DFT results

* a-InGaZnO4 cooled at a rate of 3 × 10¹² K/s, Ga atom (bonded to 4 O; 2.80 Å from the defect) at interstitial H (charge -1; as H on metal; nearest metals In at 1.9 Å, In at 2.0 Å, Ga at 2.7 Å, Ga at 2.8 Å and Zn at 3.0 Å): DFT (r2SCAN) (remark: not checked against measurements; a learned potential made the glass; usually not the lowest form at this charge; without the cell's charged background, about 0.2 eV higher per unit of positive charge; with the core hole its sign may differ) initial-state Ga 1s binding-energy shift (relative to its element's mean in the defect-free film) 0.01 eV, initial-state Ga 1s binding-energy shift (relative to the same atom without the defect) 0.04 eV
* SiO2, recoiling Si atom, α-quartz structure, bonded to 4 O, 180-atom cell at 0 K, kicked about 3° off the line of one of its bonds, towards that neighbour, 3° from pointing at a bonded neighbour, 109° from the c axis, on a line that passes 0.1 Å from the O atom 1.6 Å ahead: r2SCAN molecular dynamics (remark: not checked against measurements) energy stored in the relaxed damage (after a recoil of 29.7 eV) 9.00 eV
* bond scission in a free Ni(CO)(PF3) molecule to form Ni(CO) and PF3: B2GP-PLYP-D3(BJ)//ωB97X-D3(BJ) (remark: not checked against measurements) bond dissociation energy at 0 K 1.77 eV
* amorphous oxide with a metal composition of In:Ga:Zn = 1:3:6, O atom (bonded to 1 In, 1 Ga and 1 Zn; to 2 In, 1 Ga and 1 Zn without the defect; 3.47 Å from the defect) at interstitial H (charge -1; as a hydroxyl; nearest metals Zn at 2.4 Å, Zn at 2.7 Å, In at 2.7 Å, In at 2.7 Å and In at 2.8 Å): DFT (r2SCAN) (remark: not checked against measurements; a learned potential made the glass; metals trap two of the electrons, and in HSE06 such forms are almost never as stable as charge +1; includes a lasting rearrangement of the glass; without the cell's charged background, about 0.2 eV higher per unit of positive charge; with the core hole its sign may differ) initial-state O 1s binding-energy shift (relative to its element's mean in the defect-free film) -0.36 eV, initial-state O 1s binding-energy shift (relative to the same atom without the defect) -1.02 eV
* aqueous cleavage of the Si-Si bond of SiH3-SiH3 (a cluster model of silicon) by HF with HCl, adduct-free direct pathway, 1 M etchant as a preformed complex, 3 added explicit waters: ωB97M-V/C-PCM//B3LYP-D4 (remark: this method missed its lab check; the change with temperature is unreliable) log10 of the Eyring rate per bond in s⁻¹ (80 °C, 1 mol/L of preassociated etchant) -6.2
* reaction cyclo[C(CH2CH3)CH2CH2CHCH]* → EtCpH* + H* on Al/Co-terminated CoAl(110), EtCpH: 1-ethylcyclopentadiene: RPBE//rev-vdW-DF2 (remark: not checked against measurements) reaction energy (each species adsorbed separately) -0.49 eV
* gaseous ZrCp, name: (cyclopentadienyl)zirconium: ωB97X-D3(BJ) (remark: a ground state's spin is unsure) Hirshfeld charge on the Zr atom 0.22 e, Hirshfeld charge on the cyclopentadienyl ligand -0.22 e, Hirshfeld spin population on the Zr atom 2.57, Hirshfeld spin population on the cyclopentadienyl ligand 0.43
* the transition state for diffusion of N into the Mo(110) surface, the most weakly bound atom of an adsorbed layer of 5.3 N atoms/nm² (3 per cell), with the others left on the surface, between its most stable site up to 2.15 Å deep and that 2.15 to 4.3 Å deep: rev-vdW-DF2 height of N above the clean surface's top atoms -2.59 Å, distance from N to the nearest Mo 1.94 Å, distance from N to the nearest other N of the layer 3.94 Å, Bader charge of N -1.34 e
* reaction Ni(Me-amd)* → Ni* + Me-amd* on Ni/Si-terminated NiSi(111), Me-amd: N,N'-dimethylacetamidinate: rev-vdW-DF2 (remark: this method puts whole depositions too far uphill) reaction energy (each species adsorbed separately) -0.07 eV
* the gas-phase dissociative electron attachment e⁻ + Ti(SiMe3)Cl3 → TiCl3 + SiMe3⁻: B2GP-PLYP-D3(BJ)//ωB97X-D3(BJ) (remark: not checked against measurements) thermochemical threshold energy at 0 K 1.32 eV
* indium monophosphide (InP) (F-43m, cubic), APB on (110), electron-doped to 10×10²⁰ free carriers/cm³, after lateral sliding from ideal registry: DFT (r2SCAN) (remark: not checked against measurements) fault energy 424 mJ/m²
* Bi-substituted SiGe (F-43m, 3.12% Bi occupancy on the Ge site, 7.3×10²⁰ cm⁻³), neutral dopants arranged periodically in an ordered alloy, fixed undoped r2SCAN cell, without spin-orbit interaction: HSE06 on r2SCAN geometries (remark: not checked against measurements) shift of the valence band edge on doping (aligned at the host's cores) -0.022 eV, spectral weight kept by the valence band edge 99 %, share of the valence band edge on Bi 2.6 %, shift of the conduction band edge on doping (aligned at the host's cores) -0.094 eV, spectral weight kept by the conduction band edge 91 %, share of the conduction band edge on Bi 5.9 %
* activated complex through which GeCl4 and Zn(C2H5)2 exchange ligands in the gas phase to form GeCl3CH2CH3 and Zn(C2H5)Cl, on the singlet surface: ωB97X-D3(BJ) Zn-Cl distance (forming bond) 2.68 Å, Zn-Cl Mayer bond order (forming bond) 0.21
* amorphous oxide with a metal composition of In:Ga:Zn = 1:2:1, 15 non-hydroxyl O atoms (those within 4 Å of the defect) at interstitial H (charge +1; as a hydroxyl; nearest metals Zn at 2.5 Å, Zn at 2.5 Å, Zn at 2.5 Å, Ga at 3.2 Å and Ga at 3.2 Å): DFT (r2SCAN) (remark: not checked against measurements; a learned potential made the glass; without the cell's charged background, about 0.2 eV higher per unit of positive charge) mean initial-state O 1s binding-energy shift (relative to the same atoms without the defect) 0.12 eV
* bare TiN(100), (1-ethyl-1,4-cyclohexadiene)(ethylbenzene)ruthenium adsorbed on a full inhibitor layer of acetylacetone (enol) (bound by Hacac → C5H7O2* + ½ H2; 3.4 per nm²), 1.78 nm² cell, gas at 10 Pa: transition-state theory on r2SCAN+rVV10 (remark: not checked against measurements; with estimated vibrations) log10 of the equilibrium fractional coverage by the intact molecule, ignoring reactions (250 °C) -9.3
* ferroelectric LiTaO3 (R3c), interstitial Ni: DFT (r2SCAN) Bader charge of the Ni atom (defect charge +4) 1.50 e, Bader charge of the Ni atom (defect charge +3) 1.37 e, Bader charge of the Ni atom (defect charge +2) 1.22 e, Bader charge of the Ni atom (defect charge 0) 0.32 e
* decomposition of adsorbed cyclo[C(CH2CH3)(SiH3)CHCHCHCH] to surface-bound ethylcyclopentadienyl and SiH3 on the silicon-terminated (011) face of IrSi (lattice constants b < a < c): optB88-vdW//rev-vdW-DF2 (remark: the same calculation in rev-vdW-DF2 missed its lab check; a much lower path may exist; it probably has a faster way to split; further bonds break past the saddle) activation barrier from the adsorbed reactant 1.29 eV, energy of the transition state relative to the gas-phase reactant -0.38 eV
* fluorinated wz-ZnO(10-10) (11.9 F/nm²) with adsorbed CO, adsorbed without dissociation, 0.75/nm²: r2SCAN+rVV10 (remark: the surface is metastable, as it has a lower form; a bond of the surface opens) shortest bond from adsorbate C to surface Zn 1.97 Å, shortest bond from adsorbate O to surface Zn 1.94 Å, shortest bond from adsorbate C to surface O 1.28 Å, largest change in C-O bond length on adsorption 0.141 Å
* reaction SiOCH3* → CH3O* + Si* on Si-terminated HfSi(210) (axes b < c < a): RPBE//rev-vdW-DF2 activation barrier from the adsorbed reactant 0.33 eV
* p(2×2) buckled-dimer reconstruction of clean Si(100), band of the Hf-Cl stretch of Cl bonded to Hf (mixed with the motion of the slab's own bonds; the lower in wavenumber of 2 such; one mode per cell) at the reacting site after the step HfCl4 → HfCl3* + Cl*, simulation cell of 1.2 nm²: r2SCAN+rVV10 (remark: not checked against measurements; this method's intensities are noisy on Si and Ge, and weak ones by twofold or more; the product may have lower forms; less sure, as it couples to atoms that were held) infrared intensity (per cell, field normal to the surface) 0.7 km/mol
* the reaction CH2CHCHCH2* + O* → CH2CHCCH2* + OH* on Rh(111): optB88-vdW//rev-vdW-DF2 (remark: not checked against measurements) reaction energy (each species adsorbed separately) 0.31 eV
* Pca2_1 Hf0.5Zr0.5O2 (100) slab in vacuum (6 cation layers), c-axis polarization, alternating hafnium and zirconium planes, H2O uptake of 4 per 26 Å² per side: HSE06 on r2SCAN+rVV10 geometries (remark: not checked against measurements; some molecules are loosely bound and turn easily; sensitive to the arrangement of H; the k-mesh can miss a band edge) ionisation energy (polarization's positive face) 6.38 eV, ionisation energy (polarization's negative face) 6.66 eV, electron affinity (polarization's positive face) 0.97 eV, electron affinity (polarization's negative face) 1.25 eV, calculated band gap (counting any surface states) 5.41 eV
* isolated neutral Fe–Zr diatomic system, lowest state found, referenced to the free atoms: scalar-relativistic PBE0 (remark: not checked against measurements) interaction energy (1.2 Å apart) 29.81 eV, interaction energy (1.3 Å apart) 15.48 eV, interaction energy (1.4 Å apart) 7.075 eV, interaction energy (1.5 Å apart) 2.390 eV, interaction energy (1.6 Å apart) -0.009 eV, interaction energy (1.8 Å apart) -1.452 eV
* t-Hf0.5Zr0.5O2 (space group P42/nmc) co-doped with 3.12% Ga and 3.12% Sc on cation sites plus 1.56% compensating V_O per O site, zero external stress, random alloy modelled by one Hf15Zr15GaScO63 SQS: r2SCAN+rVV10 volume per cation site 33.19 Å³